Computed values

Mg2Zn3STe4 (R3m) / r2SCAN / conduction-band effective mass: 0.22 m_e
Ti3C2Ga (P63/mmc) / PET-OMAD-S (machine-learned potential) / lowest zone-center optical phonon frequency (negative if imaginary): 75.44 1/cm
GaBiS (C2/m, no. 12) / HSE06+D3(BJ) / computed band gap: 0.5 eV
ordered Ba0.75Sr0.25GaSi (P-6m2, no. 187), uniaxial strain ∥ [0001]: -2.25%, transverse dimensions constant / PET-MAD-S 1.6 (machine-learned potential) / strain energy per atom: 3.952 meV per atom / longitudinal stress in uniaxial tension (+) or compression (−): -2.227 GPa